Simulation summary

Crystal	Symmetry	observed	Functional	Result
K3SnTe3	P2_1/c, No. 14	K3SnTe3 (monoclinic): density = 3.66 g/cm³ (X-ray density)	r²SCAN+rVV10	mass per unit volume 3.71 g/cm³; formation energy with respect to competing phases -57 meV atom⁻¹; cohesive energy E_c 2.95 eV/atom
CaGaGe	P3m1	-	rev-vdW-DF2	mass per unit volume 4.50 g/cm³; formation energy with respect to competing phases 34 meV atom⁻¹; N(E_F) 0.37 per eV per atom
InSiTe	R-3m, No. 166	-	r²SCAN+rVV10	mass per unit volume 5.02 g/cm³; formation energy with respect to competing phases 100 meV atom⁻¹; cohesive energy E_c 3.52 eV/atom
GeMnSc	P-62m, No. 189	-	r²SCAN+rVV10	mass per unit volume 5.59 g/cm³; formation energy with respect to competing phases -50 meV atom⁻¹; cohesive energy E_c 4.61 eV/atom; N(E_F) 0.60 per eV per atom
Cu2GeS2Se	Imm2, No. 44	-	r²SCAN+rVV10	mass per unit volume 4.97 g/cm³; formation energy with respect to competing phases 2 meV atom⁻¹; cohesive energy E_c 3.91 eV/atom
ZrGe2O6	Pbcn	-	DFT-r2SCAN	mass per unit volume 6.18 g/cm³; formation energy with respect to competing phases 34 meV atom⁻¹; cohesive energy E_c 5.83 eV/atom
Ba4O10Sc3	I4/mmm, No. 139	-	DFT-r2SCAN	mass per unit volume 5.35 g/cm³; formation energy with respect to competing phases 91 meV atom⁻¹; cohesive energy E_c 5.89 eV/atom; N(E_F) 0.64 per eV per atom
O3SrZn2	Immm, No. 71	-	DFT-r2SCAN	mass per unit volume 5.99 g/cm³; formation energy with respect to competing phases 33 meV atom⁻¹; cohesive energy E_c 4.27 eV/atom
Li2AgSn	F-43m	-	DFT-r2SCAN	mass per unit volume 5.70 g/cm³; formation energy with respect to competing phases -28 meV atom⁻¹; cohesive energy E_c 2.69 eV/atom; N(E_F) 0.26 per eV per atom
AlGeTe3	R-3, No. 148	-	r²SCAN+rVV10	mass per unit volume 5.43 g/cm³; formation energy with respect to competing phases -6 meV atom⁻¹; cohesive energy E_c 3.36 eV/atom
Al2SeSi	I-42d, No. 122	-	rev-vdW-DF2	mass per unit volume 2.82 g/cm³; formation energy with respect to competing phases 55 meV atom⁻¹
AlPd4	I4/m, No. 87	-	DFT-r2SCAN	mass per unit volume 10.29 g/cm³; formation energy with respect to competing phases 27 meV atom⁻¹; cohesive energy E_c 4.51 eV/atom; N(E_F) 0.41 per eV per atom
Cu2HgS3SeSn	Cm, No. 8	-	DFT-r2SCAN	mass per unit volume 5.84 g/cm³; formation energy with respect to competing phases 27 meV atom⁻¹; cohesive energy E_c 3.22 eV/atom
AsInSe	C2/m, No. 12	-	r²SCAN+rVV10	mass per unit volume 5.56 g/cm³; formation energy with respect to competing phases 101 meV atom⁻¹; cohesive energy E_c 3.16 eV/atom
zinc azide	C2, No. 5	-	r²SCAN+rVV10	mass per unit volume 2.62 g/cm³; formation energy with respect to competing phases 405 meV atom⁻¹; cohesive energy E_c 4.00 eV/atom
O12Ti3Y4	P-1, No. 2	-	DFT-r2SCAN	mass per unit volume 4.96 g/cm³; formation energy with respect to competing phases 47 meV atom⁻¹; cohesive energy E_c 7.05 eV/atom
GdVO4	I41/a	GdVO4 (I41/amd): density = 5.47 g/cm³ (single crystal)	DFT-r2SCAN	mass per unit volume 6.18 g/cm³; formation energy with respect to competing phases 22 meV atom⁻¹; cohesive energy E_c 6.57 eV/atom
OsB	P-6m2	-	DFT-r2SCAN	mass per unit volume 16.18 g/cm³; formation energy with respect to competing phases -16 meV atom⁻¹; cohesive energy E_c 7.42 eV/atom; N(E_F) 0.24 per eV per atom
ilmenite-type CuO3V	R-3, No. 148	-	r²SCAN+rVV10	mass per unit volume 5.55 g/cm³; formation energy with respect to competing phases -24 meV atom⁻¹; cohesive energy E_c 5.47 eV/atom
OsPt3Sc4	Im-3m, No. 229	-	DFT-r2SCAN	mass per unit volume 11.47 g/cm³; formation energy with respect to competing phases 20 meV atom⁻¹; cohesive energy E_c 6.28 eV/atom; N(E_F) 0.45 per eV per atom
Ni4Sb3Te5	R3, No. 146	-	DFT-r2SCAN	mass per unit volume 8.00 g/cm³; formation energy with respect to competing phases 64 meV atom⁻¹; cohesive energy E_c 3.30 eV/atom; N(E_F) 0.52 per eV per atom
Al2RhSi2	C2/m, No. 12	-	DFT-r2SCAN	mass per unit volume 4.60 g/cm³; formation energy with respect to competing phases 148 meV atom⁻¹; cohesive energy E_c 4.77 eV/atom; N(E_F) 0.23 per eV per atom
Na3TiSe3	C2/m	-	r²SCAN+rVV10	mass per unit volume 3.32 g/cm³; formation energy with respect to competing phases 61 meV atom⁻¹; cohesive energy E_c 3.62 eV/atom
SSiTe	C2/m, No. 12	-	r²SCAN+rVV10	mass per unit volume 3.48 g/cm³; formation energy with respect to competing phases 40 meV atom⁻¹; cohesive energy E_c 3.84 eV/atom